Within r²SCAN+U, Ca12Co7ScO24 [C2] is found to have a μ_0M_s of 0.14 T. RbGa3Cl8 [C2/m] was studied in r²SCAN+rVV10, where its band center ε_3p − E$_{VBM}$ of occupied Cl states equals -1.92 eV. Rb2PtSeS [Imm2] was studied in r²SCAN+rVV10, where its elastic constant C$_{44}$ equals 16.2 GPa, its elastic constant C$_{55}$ equals 29.0 GPa and its elastic constant C$_{66}$ equals 8.7 GPa. Within r²SCAN+rVV10, C14H10CuN2O11Sr [P-1] is found to have a magnetic moment of 0.00 μB per atom. Hf1 Mn1 O12 S3 [R3c, No. 161] was studied in r²SCAN+U, where its bulk modulus K equals 66 GPa. the Ti-Ir-Zn compound Ti$_{2}$Ir$_{3}$Zn$_{2}$ [C2/m, No. 12] was studied in DFT (r2SCAN), where its elastic constant C$_{46}$ equals 26.4 GPa. Within r²SCAN+rVV10, Ba2 N1 Ni1 Sb1 [P4/mmm, No. 123] is found to have an EFG V$_{zz}$ (N) of -3.94 ×10²¹ V/m², an electric field gradient asymmetry η at the nitrogen nucleus of 0.00, a N quadrupolar coupling constant C$_{Q}$ (absolute value) of 1.95 MHz and a frequency of the uppermost N NQR line of 1.46 MHz. MoTe$_{3}$ (molybdenum telluride) [P2$_{1}$/c, No. 14] was studied in hybrid DFT (HSE06), where its calculated smallest direct gap equals 0.48 eV. the Zr-Pd compound ZrPd$_{8}$ [I4/mmm, No. 139] was studied in DFT (r2SCAN), where its EFG V$_{zz}$ (Zr) equals -0.43 ×10²¹ V/m², its electric field gradient asymmetry η at the zirconium nucleus equals 0.00, its Zr quadrupolar coupling constant C$_{Q}$ (absolute value) equals 1.82 MHz and its frequency of the uppermost Zr NQR line equals 0.546 MHz. Bi1 C2 Hf4 Se1 [P-6m2, No. 187] was studied in DFT (r2SCAN), where its density of states at the Fermi energy equals 0.28 per eV per atom. K6Na3GaP4 [P63/mmc] was studied in r²SCAN+rVV10, where its effective mass of electrons in the (001) plane equals 0.21 m₀ and its m$_{e}$* along c equals 0.56 m₀. Bi2 Cu2 O4 Sc1 Te2 [I4/mmm, No. 139] was studied in r²SCAN+rVV10, where its number of electrons in occupied 6s states per Bi atom equals 1.7, its occupied Bi 6s band centre relative to E$_{F}$ equals -10.05 eV, its number of electrons in occupied 6p states per Bi atom equals 1.5, its occupied Bi 6p band centre relative to E$_{F}$ equals -5.17 eV, its number of electrons in occupied 3d states per Cu atom equals 9.8 and its occupied Cu 3d band centre relative to E$_{F}$ equals -2.99 eV. Within DFT (r2SCAN), Ag$_{2}$ZnIn$_{2}$S$_{5}$ (silver zinc indium sulfide) [Cm, No. 8] is found to have a number of electrons in occupied 4d states per Ag atom of 9.8, a band center ε_4d − E$_{VBM}$ of occupied Ag states of -3.19 eV, a number of electrons in occupied 3d states per Zn atom of 10, a band center ε_3d − E$_{VBM}$ of occupied Zn states of -7.01 eV, a number of electrons in occupied 5s states per In atom of 0.9 and a band center ε_5s − E$_{VBM}$ of occupied In states of -7.14 eV. NaAgF3 [P21/c] was studied in r²SCAN shifted to the HSE06 gap, where its calculated absorption onset energy minus bandgap equals 0.12 eV, its E$_{onset}$ (direct absorption, α = 10/μm) equals 2.86 eV, its coefficient of direct absorption for 589 nm light equals 0.00 per μm and its ideal solar conversion efficiency of a 0.5 micron thick PV cell without phonon-assisted absorption equals 8.1 %. Ni$_{3}$InSnSe$_{2}$ (nickel indium tin selenide) [R-3m, No. 166] was studied in DFT (r2SCAN), where its number of electrons in occupied 3d states per Ni atom equals 8.9, its occupied Ni 3d band centre relative to E$_{F}$ equals -2.12 eV, its number of electrons in occupied 5s states per In atom equals 1.4, its occupied In 5s band centre relative to E$_{F}$ equals -5.73 eV, its number of electrons in occupied 5p states per In atom equals 1.9 and its number of electrons in occupied 5s states per Sn atom equals 1.7. Within r²SCAN+rVV10 shifted to the HSE06 gap, Mn1 Po4 Si1 Tl2 [I-42m, No. 121] is found to have a RI at 589 nm (polarization ⊥ c) of 4.37 and an index of refraction for c-polarized light (589 nm) of 4.75.